First-principles data

| compound | space group | system | theory | remark | surface energy [J/m²] |
|---|---|---|---|---|---|
| IrCoPtAl | P4mm, No. 99 | (110) slab, 5.9 Å thin film | HISS | doubtful: it includes the strain energy of another functional's geometry | 2.19 |